At the PBE0-D3(BJ)//ωB97X-D3(BJ) level, the gas-phase reaction Si(CH3)3(NHSi(CH3)3) + SiF(OH)(OSiH3)2 → Si(CH3)3(OSiF(OSiH3)2) + Si(CH3)3(NH2) (second reactant: a molecular model of a silanol beside a fluoride; surface modeled: silica) (remark: not checked against measurements) shows a reaction enthalpy at 298 K of -57.9 kJ/mol. According to B3LYP-D4/C-PCM, the intermediate in the aqueous cleavage of the Si-C bond of Si(OH)3-CH2NH2 (a cluster model of a low-k film, as made or after a plasma) by HF (3 further explicit waters, etchant at 1 mol/L, associative path; at this point: adduct) has a Si-C distance (bond to the leaving group) of 1.908 Å, a Si-F distance (new bond) of 1.747 Å and an angle between the new bond and the bond to the leaving group of 87 degrees. At the PBEsol (partly with r2SCAN force constants) + T-matrix and Boltzmann transport level, Ti on C's site in C [Fd-3m] (neutral) (remark: the same calculation in r2SCAN missed its lab check; rough, as it's largely extrapolated to long waves; from a small supercell, whose images affect the defect strongly) shows a lattice thermal conductivity at 300 K (1e21 defects/cm³) of 191 W/(m K). At the r2SCAN-D4//ωB97X-D3(BJ) level, SnBr₄ → SnBr₃ + Br (gas phase) (remark: not checked against measurements) shows a bond dissociation energy at 0 K of 2.89 eV. At the rev-vdW-DF2 level, SiHN(C(CH3)(NCH(CH3)2))(CH(CH3)2) adsorbed on Ni-terminated δ-Ni2Si(100) (axes b < a < c) shows a N-Si bond length within the adsorbate of 1.79 Å and a Si-H bond length within the adsorbate of 1.71 Å. At the PBEsol at r2SCAN's lattice level, a phosphorus–hydrogen defect pair (P_Si–Hᵢ) in low quartz (SiO₂) (charge 0, C1 symmetry) shows a bond length P-H (at the defect) of 1.418 Å. At the PBEsol ΔSCF on r2SCAN+rVV10 geometries level, a Si atom (in Cl2Si2; bonded to Cl and Si, and to 2 Si and 2 Ti of the surface; one of 2 alike) of reacted Si2Cl6 (split into Cl2Si2 (on Si and Ti), 3 × Cl (on Ti) and Cl (on Si and Ti)) on bare (001) surface of C54-TiSi₂ (coverage 0.64 per nm²) (remark: not checked against measurements; the thin slab distorts; the surface is metastable, as it has a lower form; other products may be lower) shows a core-level Si 2p3/2 binding-energy shift (relative to Si bonded to 3 Cl and Si in gaseous Si2Cl6, after adding the adsorbate-free surface's work function) of -5.29 eV. According to r2SCAN on r2SCAN+rVV10 geometries, C dopant on the N sublattice at the (112̄0)-plane 180° domain wall in wurtzite AlN (the armchair inversion boundary, charge -1, one defect per 107 Å² of wall, wall moving held flat) (remark: not checked against measurements) has a barrier for the same area of wall without the defect of 2.048 eV. At the GGA-PBEsol level, the band of the antisymmetric C-H stretch of CH3 bonded to Ge (2 modes per cell) at the reacting site after the step SiH3CH3(g) → SiH3* + CH3* (at the two atoms of one dimer (bare Ge and bare Ge)) on (2×1) Si(001) with H termination everywhere else (2.4 nm² cell) (remark: not checked against measurements; the product may have lower forms) shows an infrared intensity (per cell, field normal to the surface) of 0.0 km/mol. According to r2SCAN with half a core hole, an O atom (of a hydroxyl; neighbours Zn at 2.12 Å (which has 4 O), In at 2.25 Å (5 O), In at 2.40 Å (6 O); H at 0.970 Å; 0.97 Å from the defect) at interstitial H (charge +1; as a hydroxyl; nearest metals In at 2.8 Å, Zn at 2.9 Å, In at 3.0 Å, Zn at 3.0 Å and In at 3.1 Å) in amorphous InGaZnO₄ with a low mass density of 5.24 g cm⁻³ (1 eV broadening, energy scale calibrated to ZnO's measured peak) (remark: such values missed their lab check; a learned potential made the glass; includes a lasting rearrangement of the glass) has an onset of the O K-edge absorption (where the cross-section reaches 0.25 Mb) of 533.03 eV, a centroid of the O K-edge absorption (over 528 to 548 eV) of 539.71 eV, a peak energy of the O K-edge absorption (1st of 4 peaks) of 536.1 eV, a peak energy of the O K-edge absorption (2nd of 4 peaks) of 538.7 eV, a peak energy of the O K-edge absorption (3rd of 4 peaks) of 543.5 eV and a peak energy of the O K-edge absorption (4th of 4 peaks) of 546.1 eV. At the RPBE ΔSCF on r2SCAN+rVV10 geometries level, a surface Co atom (bonded to 7 Si, and to Si of the adsorbate; 0.5 Å below the adsorbate-free surface's top heavy atom) beside reacted SiH2I2 (split into SiH2 (on Co and Si) and 2 × I (on Co and Si)) on clean Si-Co-Si trilayer-terminated CoSi₂(111) (coverage 0.91 per nm²) (remark: its lab check passed, but had no case like this; its calibration, in a metal, may not carry over; other products may be lower) shows a core-level Co 2p3/2 binding energy (from the Fermi level, calibrated to one measured line) of 778.60 eV. At the rev-vdW-DF2//r2SCAN+rVV10 level, the reaction BuPO3H2 → PC4H11O3(H)* (in which the surface's O-H bond parts, with what it took from the surface in brackets; BuPO3H2 = butylphosphonic acid) on W native oxide, modeled as a-WO₃ with 4.1 OH/nm² (1.46 nm² cell) (remark: not checked against measurements; one patch of a glass that a learned potential made) shows a reaction energy (from the separated reactants to the adsorbed products) of -1.57 eV. At the ωB97M-V/SMD//B3LYP-D4 level, HF₂⁻-induced splitting of Si(OSiH₃)F₂-OSiH₃ (SiO₂ model cluster) at its Si–O bond under aqueous conditions (3 further explicit waters, etchant at 1 mol/L, associative path) (remark: this method missed its lab check) shows a gas-phase electronic part of the Gibbs energy barrier at 25 °C of -48.4 kJ/mol, a continuum solvation part of the Gibbs energy barrier at 25 °C of -0.4 kJ/mol, a zero-point part of the Gibbs energy barrier at 25 °C of 9.2 kJ/mol, a thermal enthalpy part of the Gibbs energy barrier at 25 °C of -3.0 kJ/mol and an entropic (-TΔS) part of the Gibbs energy barrier at 25 °C of 65.7 kJ/mol. At the binary-encounter-Bethe (BEB) theory on Hartree-Fock orbitals with an ωB97M-V threshold level, gaseous Rh(OAc)3 (name: tris(acetato)rhodium) (remark: not checked against measurements; its ionization threshold is unsure; Hartree-Fock's electronic state may differ from DFT's) shows a peak total electron-impact ionization cross section of 24.2 Å² and an electron energy at the peak of the ionization cross section of 94 eV. At the PBEsol + transition-state theory with r2SCAN vibrations level, Ir-Si divacancy in IrSi [Pnma] (remark: the same calculation in r2SCAN missed its lab check on diffusion in compounds; the perfect crystal would probably distort at 0 K; a lower path may exist; the crystal distorts easily, so it may depend on the cell) shows a log10 of the defect's own diffusion coefficient in cm²/s at 300 °C (along a) of -16.6. According to PBEsol ΔSCF on r2SCAN geometries, an O atom (bonded to 2 Hf at 2.00 to 2.03 Å and 1 Ru at 2.32 Å; 2.4 Å into the amorphous HfO2 from the electrode's outer plane) in a stack of amorphous HfO₂ MIM capacitor with Ru(0001) electrodes (remark: atoms' shifts narrowly missed their lab check; one small model of the interface; the stack has a lower, rebuilt form; the shift's zero is unsure by a few tenths of an eV) has a core-level O 1s binding-energy shift (relative to the mean line 3 to 5.5 Å from the metal in the amorphous HfO2) of -0.17 eV, an initial-state part of the O 1s shift (relative to the mean line 3 to 5.5 Å from the metal in the amorphous HfO2) of 0.27 eV and a final-state (screening) part of the O 1s shift (relative to the mean line 3 to 5.5 Å from the metal in the amorphous HfO2) of -0.44 eV. At the LDA on r2SCAN+rVV10 geometries level, a Pca2_1 HfO₂ (001) slab in vacuum (6 cation layers) (polar axis c, at +3% biaxial strain, with 1 × (OH⁻ added on the positive face and H⁺ added on the negative face) per 28 Å² cell) (remark: not checked against measurements; sensitive to the arrangement of H) shows a vacuum level at the polarization's positive face minus that at its negative face of 0.56 eV. According to PBE0-D3(BJ), the gas-phase reaction Ti(NEt2)4 → Ti(NEt2)3 + NEt2 (remark: not checked against measurements) has a bond dissociation enthalpy at 298 K of 308.4 kJ/mol and a reaction entropy at 298 K and 1 bar of 217 J/(mol K). At the HSE06-D3(BJ)//r2SCAN+rVV10 level, the reaction [C2H3O2]* + Mo(PhEt)2 → [C2H3O2]Mo(PhEt)* + PhEt (Mo(PhEt)2 = bis(ethylbenzene)molybdenum) at a full inhibitor layer of acetic acid (bound by AcOH + NH2* → C2H3O2* + NH3; 4.3 per nm²), less one molecule per cell, on a-Si₃N₄ with 4.3 NH₂/nm² and 4.3 NH/nm² (1.16 nm² cell) (remark: not checked against measurements; its edge-sharing tetrahedra may be unusually reactive; one patch of a glass that a learned potential made; the slab has a lower form) shows a reaction energy (from the separated reactants to the separated products) of 0.63 eV. At the LAK on r2SCAN geometries level, an O atom (bonded to 3 In; 3.78 Å from the defect) at an O vacancy holding one H (charge +1; as H on metal; the missing O was bonded to 3 In and 1 Ga; nearest metals In at 2.1 Å, Ga at 2.1 Å, In at 2.4 Å, In at 2.6 Å and In at 3.3 Å) in amorphous In-Ga oxide (In:Ga = 2:1) (remark: such values missed their lab check; a learned potential made the glass) shows a quadrupole coupling C_Q of ¹⁷O of -3.02 MHz. At the r2SCAN with semicore states level, an In atom (bonded to 6 O at 2.08 to 2.27 Å) in In-Ga-O in the amorphous phase (In:Ga at. ratio 3:1) (defect-free, quenched sample 3) (remark: such values missed their lab check, which had only other elements; a learned potential made the glass) shows a quadrupole coupling C_Q of ¹¹⁵In of 195 MHz. According to rev-vdW-DF2, the reaction Ru(EtCp)* + O* → Ru(cyclo[C(CHCH3)CHCHCHCH])* + OH* on Ru(0001) (remark: this method puts whole depositions too far uphill) has a reaction energy (each species adsorbed separately) of 0.57 eV. According to B2GP-PLYP-D3(BJ)//ωB97X-D3(BJ), the gas-phase electron–AlH₃ collision process yielding the AlH₂⁺ fragment ion, a neutral H atom and 2 free electrons (remark: not checked against measurements) has a thermochemical threshold energy at 0 K of 10.57 eV. At the ωB97M-V/C-PCM//B3LYP-D4 level, the combined attack of H₃PO₄(aq) and H₃O⁺(aq) that cleaves the Si–N bond in silicon nitride modeled as the cluster Si(NH₂)₂F-NHSiH₃ (3 further explicit waters, etchant at 1 mol/L, its parts already together, an alternative to the lowest path found, associative path) (remark: this method missed its lab check; ωB97M-V's Si-N barriers are far below those from measured etch rates) shows a Gibbs energy barrier at 25 °C (largest rise from the reactants or any minimum reached first) of 65.2 kJ/mol.